DFT results

## α-lead(II) oxide [No. 129], Nb atom occupying a Pb lattice site, sublattice concentration 1/16
vdW-DF-cx results
remark: doubtful: it includes the strain energy of another functional's geometry
substitution energy E_sub: -0.98 eV

## YNiGe₂ [No. 63], (001) face, d_slab = 6.2 Å
HSE03 results
remark: doubtful: it includes the strain energy of another functional's geometry
surface energy σ: 1.22 J/m2

## PbPdF₄ [No. 140], neutral interstitial Pd, vs. pure elements, 24 atoms/cell
PET-OMat-S (machine-learned potential) results
E_f: 2.17 eV

## Hf4CuGa [P4/mcc], (101) surface, 6.1 Å film
r2SCAN+SOC results
workfunction: 3.77 eV

## SrPtH₄ [No. 71], (001) face, d_slab = 7.0 Å
HSE06+BSE results
binding energy of the lowest Q = 0 exciton: 0.982 eV
energy of the lowest optically active exciton: 2.080 eV

## Ba₂SrFe₂PbO₉ [No. 164]
r2SCAN results
ΔHf: -2.11 eV per atom

## Ta₆VC₇ [No. 166], Nb atom occupying a Ta lattice site (site 3 of 3), dopant: Nb, 16.7%
r2SCAN results
lattice parameter a: 3.136 Å
unit-cell edge length c: 53.45 Å
mean dopant–neighbour distance over the 6 closest atoms: 2.231 Å
relative change in volume per atom: 0.146 %

## AlB₃P₄ [No. 160], N atom occupying a P lattice site (site 3 of 4), sublattice concentration 1/16
r2SCAN results
lattice parameter a: 3.319 Å
unit-cell edge length c: 33.12 Å
mean nearest-neighbor distance dNN of the dopant site: 1.649 Å
relative change in volume per atom: -3.867 %